According to DFT-r2SCAN, ScCoSn (space group Cmcm) has a quadrupole coupling size (Co) of 11.6 MHz, a highest NQR line (Co) of 2.46 MHz, a field gradient Vzz (Sn) of 10.3 ×10²¹ V/m² and a field gradient's asymmetry (Sn) of 0.91.
At the DFT-r2SCAN level, SrCo2P2N (space group I4/mmm) shows a quadrupole coupling size (Co) of 44.6 MHz, a highest NQR line (Co) of 9.56 MHz, a field gradient Vzz (P) of 7.50 ×10²¹ V/m², a field gradient's asymmetry (P) of 0.00, a field gradient Vzz (N) of 5.25 ×10²¹ V/m² and a field gradient's asymmetry (N) of 0.00.